First-principles data

Crystal  Symmetry  Case  Theory  RPBE adsorption energy of H [eV]  RPBE adsorption energy of S [eV]  Difference in energy of adsorption (H minus S) at the GGA-RPBE level [eV]
monoclinic CrNb5Se8(001) surface  Pm, #6  slab: large  RPBE  -0.36  -1.56  1.20